Simulation summary

monoclinic HfO2 (space group P21/c), Ru on Hf's site, in its lowest form at each charge by r2SCAN (remark: not checked against measurements) => relaxation volume ΔV_rel of the -1 charge state, Fermi energy at the valence band edge 1.0 Å³, defect relaxation volume in charge state -1 at E_F = E_CBM 0.2 Å³